Computed values

PBEsol predicts that GaVCGe in P3m1 (at 1.5 GPa) has a magnetic moment of 0.18 μB/atom. LAK gives Mo3ReS8 in Pmm2 a density of states within about 0.4 eV of the Fermi level of 0.225 states/eV per atom.